{"formula": "GaSnBi", "sg": "I4mm", "case": "(110) surface, 12.2 Å film", "xc": "r2SCAN+SOC", "specific surface energy [J m⁻²]": 0.3}
{"formula": "LaIr4B4 (lanthanum iridium boride)", "sg": "P4_2/n, no. 86", "case": "(001)-oriented surface, 7.9 Å thick film", "xc": "HSE06 hybrid DFT", "remark": "doubtful: it includes the strain energy of another functional's geometry", "specific surface energy [J m⁻²]": 2.2}
{"formula": "(11-20)-oriented layered LiRhO2 surface", "sg": "R-3m, no. 166", "case": "9.1 Å thick film", "xc": "DFT (PBEsol)", "specific surface energy [J m⁻²]": 2.1}
{"formula": "CaY3 intermetallic", "sg": "P6_3/mmc, no. 194", "case": "(0001)-oriented surface, 11.4 Å thick film", "xc": "DFT (PBEsol)", "specific surface energy [J m⁻²]": 1.0}